| formula | functional | phonon-limited resistivity at 300 K along the best direction in r2SCAN [μΩ cm] | ratio of the highest to the lowest resistivity by direction in r2SCAN | phonon-limited resistivity at 77 K by Ziman's formula in r2SCAN [μΩ cm] | rise of the phonon-limited resistivity with temperature at 300 K [% per K] | Drude lifetime of the electrons at 300 K in r2SCAN [fs] | plasma energy in r2SCAN [eV] |
|---|---|---|---|---|---|---|---|
| MgCu2-type HoAl₂ | r2SCAN | 33.39 | 1 | 4.47 | 0.378 | 10.2 | 3.79 |